HSE03 run on WSeTe in P63mc finished: computed lowest direct bandgap = 1.552 eV